## Zr6In4AlGa in I4/mmm, tetragonal
HSE06 results
E_f: -0.46 eV per atom

## YbAuIn in P-62m, (10-10) surface, 6.7 Å film
HSE06 results
remark: doubtful
N(E) within ~0.2 eV of EF: 0.480 states/eV per atom

## SnGeS2Se2 in P2_1/m, monoclinic, 2D form, 1L
r2SCAN+rVV10 results
hole eff. mass (directional harmonic avg.): 0.521 m_0

## alpha-Zn3V2O8, Ti substituting for Zn (site 2 of 2), 1 out of 6
PBEsol results
total spin moment ms of the cell: 2 Bohr magnetons
largest single-site spin moment (m_max): 0.468 Bohr magnetons

## Li6NCl3 in P-3m1, trigonal, Se substituting for Cl (site 1 of 2), 1 out of 12
PBEsol results
remark: doubtful: the moment doesn't fit the electron count, so bands are partly filled on this k-mesh
total spin moment ms of the cell: 0.556 Bohr magnetons
largest single-site spin moment (m_max): 0.105 Bohr magnetons

## Cs2CeCl6 in P-3m1, (0001) surface, 18.0 Å film
HSE06 results
γ_surf: 0.04 J m⁻²

## CaIn2O4 in Cmcm, orthorhombic, P substituting for O (next to 2 Ca and 3 In), 1 out of 16
DD-PBE0 results
computed highest occupied to lowest unoccupied eigenvalue gap: 1.547 eV
total spin moment ms of the cell: 1 Bohr magnetons
largest single-site spin moment (m_max): 0.417 Bohr magnetons

## Hf2Pt2Se5Te3 in Pm, monoclinic, neutral Te vacancy defect (site 3 of 3), 24-atom supercell
rVV10 results
N(E) within ~0.4 eV of EF: 0.323 states/eV per atom

## HfPt6Cu in P4/mmm, tetragonal, Ni substituting for Cu, 1 out of 4
HSE03 results
remark: doubtful
total spin moment ms of the cell: 2.366 Bohr magnetons

## PtNi3Si4 (010) in P2_1/m, monoclinic, slab thickness = 8.5 Å
r2SCAN+rVV10 results
N(E) within ~0.2 eV of EF: 0.304 states/eV per atom

## Al2B4AsP3Sb2 in Cm, monoclinic
HSE06 results
computed band gap: 1.08 eV

## MgAs2O6 in P-31m, trigonal
r2SCAN results
atomic volume: 9.9 A^3/atom

## InAl8 in I4/mmm, neutral Al vacancy (next to 11 Al and 1 In), 27-atom cell, Al-rich
r2SCAN+SOC results
remark: doubtful
defect formation energy: 0.43 eV

## TaNb5Se24I2 in Cccm, orthorhombic
r2SCAN results
compression modulus: 19 GPa

## LaCuIn3 in I4mm, (100) surface, 9.0 Å film
WC results
electron work function: 3.74 eV

## Ruddlesden-Popper Ba2ZrO4 in I4/mmm, (100) surface, 8.3 Å film
rigid-ion Morse (force field) results
γ_surf: 1.20 J m⁻²